Computed values

## HfNi7Mn8 (Fd-3m), far pair
MACE-MPA-0 (machine-learned potential) results
pair interaction energy (negative = attractive): 0.024 eV

## HfSc8Ge3N3 (#8), pair in the middle configuration
PBEsol results
remark: doubtful: the reference from which the result counts may be unsound
pair interaction energy (negative = attractive): 0.197 eV

## K4Sc2In2PO7 (#1), pair in the middle configuration
PBEsol results
pair interaction energy (negative = attractive): -2.649 eV

## sodium lead lithium sulfide Na7PbLi8S8 (#8), distant dopant pair
PBEsol0 results
remark: doubtful: it includes the strain energy of another functional's geometry
pair interaction energy (negative = attractive): -0.181 eV